First-principles data

Within r2SCAN+rVV10 with HSE06 band edges, a bct In(110) contact on hexagonal AlN(10-10), coincidence cell 2 (remark: this method failed a lab check: a barrier's change between two metals on one substrate) is found to have an electron barrier of 2.72 eV and a hole barrier of 2.92 eV. a cubic BaMoO3(100) contact on cubic AlSb(100) was studied in r2SCAN+rVV10 with HSE06 band edges (remark: this method failed a lab check: a barrier's change between two metals on one substrate), where its electron barrier equals 1.06 eV and its hole barrier equals 0.495 eV. Within r2SCAN with hybrid band edges, an a-B2Hf2O7/GaN gate stack (remark: a learned potential made the glass; this method failed a lab check: barrier for electrons) is found to have an electron barrier of 2.79 eV. a tetragonal MoSi2(001) contact on cubic AlSb(110) was studied in r2SCAN+rVV10 with HSE06 band edges (remark: this method failed a lab check: a barrier's change between two metals on one substrate), where its electron barrier equals 1.18 eV and its hole barrier equals 0.371 eV. a bct In(101) contact on trigonal Hf2N2S(01-11) was studied in r2SCAN+rVV10 with HSE06 band edges (remark: this method failed a lab check: a barrier's change between two metals on one substrate), where its electron barrier equals 0.268 eV and its hole barrier equals 1.48 eV. Within r2SCAN+rVV10 with HSE06 band edges, the Ti(11-20)/ML SnS2 contact (remark: the sheet didn't stay whole; this method failed a lab check: a barrier's change between two contacts, against spectra) is found to have an electron barrier of 0.178 eV and a hole barrier of 2.29 eV. Within r2SCAN with HSE06 band edges, GdSi on SiGe(001) (remark: 4f levels left out) is found to have an electron barrier of 0.483 eV and a hole barrier of 0.552 eV. Within r2SCAN+rVV10 with HSE06 band edges, Fm-3m Au(111) on P-3m1 SrMg2Bi2(0001) (remark: this method failed a lab check: a barrier's change between two metals on one substrate) is found to have an electron barrier of 0.771 eV. Fm-3m NiSi2(111) on P21/c HfO2(10-1) was studied in r2SCAN+rVV10 with HSE06 band edges (remark: this method failed a lab check: a barrier's change between two metals on one substrate), where its electron barrier equals 1.98 eV and its hole barrier equals 3.68 eV. an α-Al(111) contact on HfO2(011) (Pbca) was studied in r2SCAN+rVV10 with HSE06 band edges (remark: this method failed a lab check: a barrier's change between two metals on one substrate), where its electron barrier equals 1.65 eV and its hole barrier equals 4.35 eV. When Al on HfO2 is measured, the Schottky barrier for electrons is 2.3 eV (film, Al/HfO2/SiO2/Si stack, internal photoemission). a tetragonal TaP(001) contact on hexagonal GaN(10-10) was studied in r2SCAN+rVV10 with HSE06 band edges (remark: this method failed a lab check: a barrier's change between two metals on one substrate), where its electron barrier equals 1.04 eV and its hole barrier equals 2.16 eV. Within r2SCAN+rVV10 with HSE06 band edges, an orthorhombic Cu2GeTe3(121) contact on hexagonal Na3Sb(0001), coincidence cell 2 (remark: this method failed a lab check: a barrier's change between two metals on one substrate) is found to have an electron barrier of 0.715 eV and a hole barrier of 0.173 eV.